First-principles data

F-43m SiGe host with zinc incorporated at 1.56% of the germanium lattice positions (3.7×10²⁰ cm⁻³), ordered alloy, periodic array of neutral dopants, at the undoped r2SCAN lattice | r2SCAN (remark: not checked against measurements) | SOC-induced change in E$_{VBM}$ − E$_{F}$ (undoped host, rigid-band approximation, same hole concentration): 0.055 eV